Calculated properties

When monoclinic La2MgO12Sr2Ti3 [P2_1/c] is calculated with r²SCAN shifted to the HSE06 gap, the refractive index at 589 nm (at 13° from c) is 2.23, the refractive index at 589 nm (along b) is 2.26 and the refractive index at 589 nm (at 13° from a) is 2.29.